DFT results

formula & space group & functional & average distance between Cd and its 14 nearest neighbours [Å] \\
\hline
MgLaCd & No. 63 & r²SCAN & 3.572 \\
Sc$_{8}$Ag$_{4}$ZnCd$_{3}$ & No. 42 & r²SCAN & 3.195 \\